First-principles data

r2SCAN ΔSCF on r2SCAN+rVV10 geometries predicts that an Al atom (bonded to 3 Cl, and to 2 F of the surface) of intact adsorbed AlCl3 on AlN(0001), with three F for every four top Al atoms (coverage 1.00 per nm²) (remark: its lab check passed, but had no case like this; the slab has an unscreened polarization field; partly dissociated, with a bond stretched by over 18%; the slab's own field lowers the top's lines by roughly 0.55 eV against the substrate's; its calibration, in a metal, may not carry over; at best metastable, as a reacted form is lower; a bond of the surface opens) has a binding energy Eb of the aluminum 2p3/2 level with respect to the vacuum level of the surface without adsorbates (calibrated to one measured line) of 82.46 eV. RPBE ΔSCF on r2SCAN+rVV10 geometries predicts that a surface Al atom (bonded to 6 Al, and to Cl of the adsorbate; 0.4 Å above the adsorbate-free surface's top heavy atom; one of 2 alike) beside reacted Cl2 (split into 2 × Cl (on Al)) on pristine Al(111) (adsorbed at an areal density of 0.91/nm²) (remark: its lab check passed, but had no case like this; other products may be lower) has a binding energy of the Al 2p3/2 photoemission line (zero at the Fermi level, calibrated using one measured line) of 73.02 eV and an Al 2p3/2 binding energy shift relative to the substrate peak of 0.38 eV. PBEsol ΔSCF on r2SCAN+rVV10 geometries predicts that a surface Al atom (bonded to 5 O; 1.6 Å below the adsorbate-free surface's top heavy atom) beside reacted BCl3 (split into BCl2 (on O) and Cl (on Al)) on hydroxylated α-Al2O3(0001) substrate with 5.1 × 10¹⁴ terminal and 5.1 × 10¹⁴ bridging OH groups per cm² (adsorbed at an areal density of 0.73/nm²) (remark: its lab check passed, but had no case like this; its calibration, in a metal, may not carry over; other products may be lower) has a binding energy Eb of the aluminum 2p3/2 level with respect to the vacuum level of the surface without adsorbates (calibrated to one measured line) of 80.04 eV.